Computed values

* amorphous SiO2 with 4.1 OH per nm², tetrakis(dimethylamido)hafnium adsorbed on a full inhibitor layer of butanoic acid (bound by nPrCOOH + OH* → C4H7O2* + H2O; 3.4 per nm²), 1.45 nm² cell, gas at 10 Pa: transition-state theory on rev-vdW-DF2//r2SCAN+rVV10 (remark: not checked against measurements; one patch of a glass that a learned potential made; the slab has a lower form; with estimated vibrations) common logarithm of the fraction of sites occupied by the intact molecule at equilibrium at 250 °C, disregarding reactions -8.9